First-principles data

| Formula | Symmetry | Case | Method | Remark | Electron affinity χ [eV] | expt. |
|---|---|---|---|---|---|---|
| ZrSiN₂O | Cc, No. 9 | (010) slab, 8.6 Å thick | HSE06 | - | 3.08 | - |
| BPC₂ | - | (110)-oriented film, ~11 Å thick ({112} of the parent tetragonal lattice), outermost B replaced by Ga | PBEsol | - | 4.66 | - |
| KNa₂AsO₄ | I4̄2m, No. 121 | (100) slab, 11.5 Å thick | r2SCAN+D3(BJ)-ATM | - | 2.61 | - |
| ordered Sc₀.₅Ga₀.₅N | P3m1, No. 156 | (112̄0) slab, 10.1 Å thick | PBE | - | 2.04 | - |
| ordered Ga₀.₈Al₀.₂Sb | R3m, No. 160 | (112̄0) slab, 4.3 Å thick | PBEsol | - | 3.87 | - |
| tetragonal scheelite KO₄I | - | (001) slab, 13.0 Å thick | PBE | - | 5.41 | - |
| cubic diamond (C) | - | (110) slab, 15.1 Å slab, dangling bonds saturated with H | PBEsol | - | 0.95 | - |
| GeSiN₂O | - | (100)-oriented film, ca. 10 Å thick, in the ordered crystal's own setting, outermost N sites occupied by As | PBE0@PBE | - | 3.15 | - |
| In₆Se₃Te₂S | Cm, No. 8 | two-dimensional crystal, 1-layer | r2SCAN+D4 | doubtful | 3.98 | - |
| AlN | - | (101̄0) slab, 5.4 Å thick | PBE+D3(BJ) | - | 3.12 | AlN (P63mc): electron affinity = 1.9 eV |
| SnO₂ | I4̄, No. 82 | (100) slab, 10.0 Å thick | PBE | - | 6.08 | SnO2 (P42/mnm): electron affinity = 4.45 eV |
| NaYAsBr | R3m, No. 160 | (112̄0) slab, 12.4 Å thick | HSE06@PBE | - | 2.23 | - |